[r²SCAN+rVV10] polar orthorhombic (Pca21) ZrO2 with Ga on 6.25% of the cation sites and compensating vacancies on 1.56% of the O sites, (111) film at +3% biaxial strain, one quasi-random Zr30Ga2O63 cell (remark: the polar phase is strongly distorted): volume per cation site = 34.66 Å³, mean polar displacement of the anions from their fluorite sites = 0.181 Å, mean in-plane stress (positive if tensile) = 5.0 GPa
[r²SCAN+rVV10] HNMe2 adsorbed on hydroxylated α-Al2O3(0001), with 15.3 bridging OH per nm², molecular adsorption, coverage 0.73 nm⁻²: deformation energy of the surface = 0.05 eV, deformation energy of the adsorbate = 0.01 eV, interaction energy of the deformed adsorbate and surface = -0.69 eV, nonlocal dispersion term of the adsorption energy = -0.21 eV
[HSE06 + Boltzmann transport with a constant mean free path] barium monogermanide in Cmcm, no. 63, structure optimized with r2SCAN, axes chosen so that b > a > c (remark: not checked against measurements): transverse orbital magnetoresistance Δρ/ρ (averaged over three axes, with field times mean free path at 100 T nm) = 2.9 %, transverse orbital magnetoresistance Δρ/ρ (averaged over three axes, with field times mean free path at 1000 T nm) = 150 %, longitudinal orbital magnetoresistance Δρ/ρ (averaged over three axes, with field times mean free path at 100 T nm) = 0.28 %, longitudinal orbital magnetoresistance Δρ/ρ (averaged over three axes, with field times mean free path at 1000 T nm) = 4.4 %
[ωB97X-D3(BJ)] gaseous SnCl3(OCH2CF3)⁺, doublet, cation of: trichloro(2,2,2-trifluoroethoxo)tin: Hirshfeld charge on the Sn atom = 0.69 e, least positive Hirshfeld charge on one Cl atom = -0.05 e, most positive Hirshfeld charge on one Cl atom = -0.04 e, Hirshfeld charge on the 2,2,2-trifluoroethoxo ligand = 0.43 e, Hirshfeld spin population on the Sn atom = 0.01, lowest Hirshfeld spin population on one Cl atom = 0.00
[HISS] Cl-doped amorphous In-Ga-O (one Cl_O, In:Ga = 2:1), O site, originally CN = 4 with r(O–In) = 2.08, 2.14, 2.15, 2.40 Å (remark: a learned potential made the glass; not checked against measurements; one site in one model): reaction energy of filling the O vacancy (negative if favourable) (from ½Cl2, charge 0 when empty and +1 when filled, Fermi level at the conduction band minimum) = -1.08 eV, reaction energy of filling the O vacancy (negative if favourable) (from ½Cl2, charge +2 when empty and +1 when filled, Fermi level at the conduction band minimum) = -1.37 eV
[HSE06 on r²SCAN+rVV10 geometries] a free-standing (010) film of 6 cation layers cut from monoclinic (P21/c) ZrO2, with 2 × (O replaced by 2 F) on each face per 27 Å² cell (remark: not checked against measurements; the k-mesh can miss a band edge): ionisation energy (mean of both faces) = 9.95 eV, electron affinity (mean of both faces) = 4.54 eV, calculated band gap (counting any surface states) = 5.4 eV
[ωB97M-V/C-PCM//B3LYP-D4] aqueous-phase oxidation of GeH2(OH)-TeGeH3 (a model cluster for GeTe) with Br2 at the Ge-Te bond, extra explicit H2O: 3, etchant: 1 mol/L, reaction type: multistep oxidation (remark: this method missed its lab check): Gibbs energy of the reactant complex relative to the separated reactants (25 °C) = 54.9 kJ/mol, Gibbs energy of the intermediate relative to the separated reactants (with the bond whole, 25 °C) = -30.4 kJ/mol, Gibbs energy of the product complex relative to the separated reactants (25 °C) = -121.1 kJ/mol
[TASK on r²SCAN geometries] germanium in Fd-3m, no. 227, (111) coherent twin boundary, in-plane biaxial strain of −2% (negative = compressive), periodic array with 36 Å spacing (remark: not checked against measurements; a shift away from the gap comes only from the repetition): calculated band gap narrowing = -0.038 eV, valence band edge relative to the perfect crystal's = 0.018 eV, conduction band edge relative to the perfect crystal's = 0.056 eV
[r²SCAN+rVV10] bare copper(111), reaction HfCl4 → HfCl3* + Cl* at a full inhibitor layer of (dimethylamino)dimethyl(octyl)silane (bound by SiMe2(nOct)(NMe2) → SiC12H28N* + ½ H2; 1.3 per nm²), less one molecule per cell,, in-plane cell area 1.48 nm² (remark: not checked against measurements): transition-state energy (relative to the separated reactants) = -1.39 eV, activation barrier (from the adsorbed state) = 0.23 eV, shift of the transition-state energy by the inhibitor (inhibited less uninhibited surface, each at its best site) = -0.28 eV, reaction energy (from the separated reactants to the adsorbed products) = -1.42 eV
[r²SCAN-D4//ωB97X-D3(BJ)] F⁻ production by DEA to gas-phase TiF4 with TiF3 as the neutral fragment (remark: not checked against measurements): thermochemical threshold energy at 0 K = 2.73 eV
[GGA-PBEsol] La-doped polar orthorhombic ZrO2 (Pca2₁) with La on 6.25% of cation sites and charge-compensating vacancies on 1.56% of O sites, Zr30La2O63 SQS (one configuration), (001) film, in-plane strain -3% biaxial, single domain, long axis labelled 1, polarization axis labelled 3 with its sense taken from the fluorite parent (remark: not checked against measurements): elastic constant C44 = 79 GPa, elastic constant C55 = 84 GPa, elastic constant C66 = 123 GPa
[PBEsol on r²SCAN geometries] titanium disilicide in Fddd, no. 70, substitutional Pd impurity at the Ti site (Pd_{Ti}), element-rich limits at μi = μi(pure element) or where a vacancy formation energy reaches zero, other compounds neglected (remark: not checked against measurements): solution energy (Ti-rich, Pd from bulk Pd) = 1.50 eV, solution energy (Si-rich, Pd from bulk Pd) = -0.51 eV
[r²SCAN+rVV10] bare tungsten(110), reaction Hf(NMe2)4 → C8H23HfN4* + H* (by C-H scission; Hf(NMe2)4 = tetrakis(dimethylamido)hafnium) at a full inhibitor layer of butanethiol (bound by BuSH → C4H9* + S* + ½ H2; 2.7 per nm²), less one molecule per cell,, in-plane cell area 1.48 nm² (remark: not checked against measurements): reaction energy (from the separated reactants to the adsorbed products) = -1.38 eV
[PBE0-D3(BJ)/SMD//B3LYP-D4] the aqueous cleavage of the Si-N bond of Si(NH2)F2-NH2 (a cluster model of silicon nitride) by F⁻, 3 further explicit waters, etchant at 1 mol/L, an alternative to the lowest path found, associative path (remark: this method missed its lab check; ωB97M-V's Si-N barriers are far below those from measured etch rates): Gibbs energy barrier at 25 °C (largest rise from the reactants or any minimum reached first) = 52.5 kJ/mol
[r²SCAN] InGaZnO4 (amorphous, low density, 5.24 g/cm³), Zn atom (bonded to 4 O; 2.77 Å from the defect) at interstitial H (charge -1; as a hydroxyl; nearest metals In at 2.5 Å, In at 2.7 Å, Zn at 2.8 Å, In at 2.8 Å and In at 3.1 Å) (remark: not checked against measurements; a learned potential made the glass; metals trap two of the electrons, and in HSE06 such forms are almost never as stable as charge +1; includes a lasting rearrangement of the glass; without the cell's charged background, about 0.2 eV higher per unit of positive charge; with the core hole its sign may differ): initial-state Zn 1s binding-energy shift (relative to its element's mean in the defect-free film) = 0.41 eV, initial-state Zn 1s binding-energy shift (relative to the same atom without the defect) = -0.09 eV
[PBE0-D3(BJ)//ωB97X-D3(BJ)] unimolecular gas-phase decomposition of SnH(OH)2 to SnH(OH) + OH (remark: not checked against measurements): bond dissociation energy at 0 K = 2.36 eV
[optB88-vdW//rev-vdW-DF2] the reaction Co(CO)* → Co* + CO* on Si-terminated CoSi2(111) precovered with 8.1 O per nm², 1.12 nm² cell (remark: this method puts whole depositions too far uphill; the surface itself rearranges; the layer rearranges into a lower form than its reference; an adsorbed state may be short-lived; the layer has a lower arrangement that the search missed; the search may have missed a lower arrangement of the layer; may include a further rebuilding of the surface): reaction energy (each species adsorbed separately) = -0.29 eV
[r²SCAN+rVV10//rev-vdW-DF2] decomposition of adsorbed CH2C(C)C(C)CH to adsorbed CH2CC and adsorbed CHCC on the Ru(10-11) surface (remark: the same calculation in rev-vdW-DF2 missed its lab check): activation barrier from the adsorbed reactant = 0.87 eV
[LAK with a full core hole on r²SCAN geometries] amorphous In-Ga-Zn oxide (In:Ga:Zn = 10:1:1), O atom (neighbours Ga at 1.92 Å (which has 5 O), In at 2.12 Å (5 O), In at 2.22 Å (5 O), In at 2.43 Å (6 O)), defect-free, quenched sample 2, 1 eV broadening, energy scale calibrated to ZnO's measured peak (remark: such values missed their lab check; a learned potential made the glass): onset of the O K-edge absorption (where the cross-section reaches 0.25 Mb) = 531.98 eV, centroid of the O K-edge absorption (over 528 to 548 eV) = 538.10 eV, peak energy of the O K-edge absorption (1st of 2 peaks) = 534.7 eV, peak energy of the O K-edge absorption (2nd of 2 peaks) = 538.3 eV
[ωB97M-V//ωB97X-D3(BJ)] gas-phase dissociation IrCp(CO)(PMe3)⁺ → IrCp(PMe3)⁺ + CO (remark: not checked against measurements): dissociation energy at 0 K = 2.48 eV
[rev-vdW-DF2] Mo-substituted RhAl(110) (one Al replaced in the terminating Al/Rh plane) (remark: this method missed its lab check on pure metals): substitution energy (Mo taken from solid Mo, Al returned to solid Al) = 2.96 eV, segregation energy (from the like site 4.3 Å deep, negative if this site is favored) = -0.49 eV
[scalar-relativistic ωB97M-V] isolated Mn⁰–Ir⁰ atom pair, lowest state found, E(AB) − E(A) − E(B) (remark: not checked against measurements): interaction energy (0.3 Å apart) = 10567.3 eV, interaction energy (0.35 Å apart) = 7013.1 eV, interaction energy (0.4 Å apart) = 4753.5 eV, interaction energy (0.45 Å apart) = 3322.3 eV, interaction energy (0.5 Å apart) = 2388.4 eV, interaction energy (0.6 Å apart) = 1297.1 eV
[rev-vdW-DF2] solid Mo(C5H4tBu)2Br2, molecular crystal, space group P21212, 2 formula units per primitive cell: mean Mo-Br bond length = 2.674 Å, mean Mo-C bond length = 2.328 Å, shortest intermolecular Br-H contact = 2.61 Å, shortest intermolecular C-H contact = 2.76 Å, shortest intermolecular H-H contact = 2.24 Å
[harmonic transition-state theory on r²SCAN+rVV10//rev-vdW-DF2] Langmuir–Hinshelwood step Si2H6* + F* → SiH3SiH2* + HF* on the (111) surface of Ir precovered with 11.6 F per nm², slab cell with a surface area of 1.03 nm² (remark: the same calculation in rev-vdW-DF2 missed its lab check on clean surfaces' barriers; a pose with a barely broken bond is lower; an adsorbate has partly split; an adsorbed state may be short-lived; it may split as it lands; only an estimate, as no saddle converged; may be too fast, as any rise to the separated fragments isn't counted): log10 of the forward rate constant in s⁻¹ (200 °C, per site at unit coverages) = 8.1, log10 of the forward rate constant in s⁻¹ (300 °C, per site at unit coverages) = 8.9, log10 of the forward rate constant in s⁻¹ (400 °C, per site at unit coverages) = 9.5
[RPBE//r²SCAN+rVV10] HF-adsorbed MgO(100) (surface density 2.8 HF nm⁻², no preadsorbed species), removal of one surface atom as MgF2(g), 1.41 nm² slab cell (remark: not checked against measurements; a rebuilt layer, which a real surface needn't reach; an upper bound): removal energy (at the easiest site found, with any ligands taken from the surface) = 2.91 eV
[scalar-relativistic r²SCAN] isolated In⁰–Ta⁰ atom pair, energetically lowest electronic state obtained: highest occupied orbital energy (0.9 Å apart) = -3.51 eV, highest occupied orbital energy (1 Å apart) = -4.49 eV, highest occupied orbital energy (1.1 Å apart) = -4.64 eV, highest occupied orbital energy (1.2 Å apart) = -4.44 eV, highest occupied orbital energy (1.3 Å apart) = -4.30 eV, highest occupied orbital energy (1.4 Å apart) = -4.21 eV
[PBEsol on r²SCAN geometries] Zn_Ta substitutional defect in amorphous TaC, site average (remark: not checked against measurements; a learned potential made the glass; only 1 site gave a value; sites were chosen for an easy hop of the host's atom): barrier to hop into a neighbouring Ta vacancy = 1.19 eV
[r²SCAN] c-indium oxide, substitutional N impurity at the O site (N_{O}), charge state -1 (remark: such values missed their lab check): initial-state O 1s binding-energy shift from the perfect crystal (mean over 4 atoms 2.9 Å from the defect's centre) = -0.61 eV, initial-state O 1s binding-energy shift from the perfect crystal (one atom 3.0 Å from the defect's centre) = -0.44 eV, initial-state O 1s binding-energy shift from the perfect crystal (mean over 2 atoms 3.3 Å from the defect's centre) = -0.41 eV, initial-state O 1s binding-energy shift from the perfect crystal (mean over 2 atoms 3.4 Å from the defect's centre) = -0.40 eV, initial-state O 1s binding-energy shift from the perfect crystal (mean over 2 atoms 3.6 Å from the defect's centre) = -0.36 eV
[r²SCAN on r²SCAN+rVV10 geometries] α-cristobalite SiO2(101) slab with single (Q3) silanols at a coverage of 4.9 nm⁻², C atom (in C3H7Cl2Si; bonded to 3 H and C) of the adsorbed product of the step O-H* + Si(nPr)Cl3 → O-Si(nPr)Cl2* + HCl, adsorbed at an areal density of 0.61/nm² (remark: the product may have lower forms): Bader charge of C (ground state) = 0.05 e, Bader charge of C (with the core hole, counting its charge) = -1.10 e, adsorbate's gain of Bader electrons with the core hole (which overstates the charge transfer) = 0.05
[CCSD(T)//ωB97X-D3(BJ)] dissociative ionization of gas-phase SO(OH) by electron impact to give S(OH)⁺ + O + 2e⁻ (remark: not checked against measurements): thermochemical threshold energy at 0 K = 14.32 eV
[HSE06-D3(BJ)//r²SCAN+rVV10] amorphous HfO2 with 6.7 OH/nm², tetrakis(dimethylamido)hafnium adsorbed on a full inhibitor layer of pyrrole (bound by pyrrole + OH* → C4H4N* + H2O; 3.3 per nm²), in-plane cell area 1.19 nm² (remark: not checked against measurements; one patch of a glass that a learned potential made): molecular adsorption energy (negative if bound) = -1.10 eV
[PBEsol ΔSCF on r²SCAN geometries] tetragonal germanium dioxide, F–vacancy complex (F_{O}–Vac_{Ge}), charge -3, atom: F with 2 Ge at 1.90 to 1.91 Å, part of the defect (remark: such values missed their lab check, which had only other elements): core-level F 1s binding-energy shift (relative to F on O's site at charge +1) = -2.10 eV